Task: estimate the r²SCAN result for the RuSi$_{2}$(111) surface (No. 12).
Answer: work function Φ 4.79 eV

Q: What does r²SCAN give for the TiTc$_{2}$Si(211) surface (No. 225)?
A: The work function Φ is 4.25 eV.

Task: estimate the r2SCAN+rVV10 result for a (213̄0)-oriented Ca₂ThF₆ surface (P6₃/mmc).
Answer: work function Φ 2.19 eV

Task: estimate the r²SCAN result for the (11-20) surface of Mo2B9P13 (R3m).
Answer: work function Φ 4.91 eV

Q: What does r²SCAN give for the Sc$_{5}$AgIn$_{2}$(221) surface (No. 65)?
A: The work function Φ is 3.77 eV.

Task: estimate the r²SCAN result for the ScNiGa$_{2}$(021) surface (No. 63) (non-spin-polarized).
Answer: work function Φ 3.93 eV

Q: What does r2SCAN+rVV10 give for the Y$_{6}$Zr$_{3}$N$_{8}$F$_{2}$(0001) surface (No. 166)?
A: The work function Φ is 2.77 eV.

Task: estimate the r²SCAN result for the Mn$_{6}$AlSi(112) surface (No. 123).
Answer: work function Φ 4.59 eV

Q: What does r²SCAN give for the (151) surface of TiSi2 (Cmmm)?
A: The work function Φ is 4.11 eV.
Measurements on TiSi2 (Fddd) find a work function of 3.95 eV.

Task: estimate the r²SCAN result for the Zr$_{9}$C$_{6}$As$_{4}$(0001) surface (No. 166).
Answer: work function Φ 5.82 eV

Q: What does r²SCAN give for the V$_{2}$Re(0001) surface (No. 164)?
A: The work function Φ is 3.74 eV.

Q: What does r2SCAN+rVV10 give for the HfRuTe$_{4}$(101) surface (No. 62)?
A: The work function Φ is 4.89 eV.

Q: What does r²SCAN give for the PdPtIn$_{2}$(102) surface (No. 123)?
A: The work function Φ is 4.54 eV.

Task: estimate the r2SCAN+rVV10 result for the LaB$_{2}$C$_{2}$(001) surface (No. 127).
Answer: work function Φ 2.64 eV

Q: What does r²SCAN give for the Co$_{3}$Al$_{2}$Si(11$\bar{2}$0) surface (No. 164)?
A: The work function Φ is 4.81 eV.

Task: estimate the r²SCAN result for the Ti$_{2}$Mo$_{2}$Tc$_{2}$Al(10$\bar{1}$4) surface (No. 166).
Answer: work function Φ 4.00 eV

Q: What does r2SCAN+rVV10 give for the GaCrS$_{3}$(10$\bar{1}$0) surface (No. 159)?
A: The work function Φ is 5.46 eV.

Q: What does r²SCAN give for the MgNi$_{2}$Ge(211) surface (No. 62) (non-spin-polarized)?
A: The work function Φ is 4.41 eV.

Q: What does r²SCAN give for the VCoNi$_{2}$(041) surface (No. 63)?
A: The work function Φ is 4.82 eV.

Task: estimate the r²SCAN result for the CsCl-type ZrCo(210) surface.
Answer: work function Φ 3.92 eV

Task: estimate the r²SCAN result for the ScZrN$_{2}$(110) surface (No. 129).
Answer: work function Φ 2.08 eV

Task: estimate the r²SCAN result for the Sc$_{2}$TiCO$_{2}$(10$\bar{1}$2) surface (No. 194).
Answer: work function Φ 3.15 eV

Q: What does r²SCAN give for the LaMg$_{2}$Ni$_{9}$(01$\bar{1}$5) surface (No. 166)?
A: The work function Φ is 3.67 eV.

Q: What does r²SCAN give for the NaTi$_{3}$W$_{2}$N$_{6}$(0001) surface (No. 166)?
A: The work function Φ is 2.30 eV.

Q: What does r²SCAN give for the Ni$_{21}$B$_{20}$(001) surface (No. 12) (non-spin-polarized)?
A: The work function Φ is 4.15 eV.

Q: What does r²SCAN give for the Y$_{2}$ReIr$_{3}$(21$\bar{3}$1) surface (No. 166)?
A: The work function Φ is 3.55 eV.

Q: What does r²SCAN give for the NaAl$_{3}$(0001) surface (No. 194)?
A: The work function Φ is 3.25 eV.

Q: What does r²SCAN give for the Co$_{3}$Si(111) surface (No. 225)?
A: The work function Φ is 4.92 eV.

Task: estimate the r²SCAN result for the (112) surface of TiAl2Si (Pmma).
Answer: work function Φ 4.20 eV

Task: estimate the r²SCAN result for the CoFeN(110) surface (No. 99).
Answer: work function Φ 4.21 eV

Task: estimate the r²SCAN result for the Tc$_{3}$Ni(0001) surface (No. 194) (non-spin-polarized).
Answer: work function Φ 5.16 eV

Q: What does r²SCAN give for the Nb$_{2}$N$_{3}$(001) surface (No. 137)?
A: The work function Φ is 5.27 eV.